DFT results

Compound & Symmetry & Case & Theory & Remark & Binding energy of interstitial Br to the vacancy (positive if they attract, without zero-point energy) [eV] & Binding energy of interstitial Br to the vacancy (positive if they attract, with zero-point energy) [eV] \\
\hline
VSi2 & P6222 & Br trapped at a vacancy of V, Br next to 4 V and 8 Si, one Si atom moved from its own site to a site of V & r2SCAN & not checked against measurements; the lowest interstitial has a host atom off its site, which may take a high barrier to reach; in the undisturbed crystal it would dissolve less, bind to vacancies much more strongly and perhaps move faster & 3.94 & 3.94 \\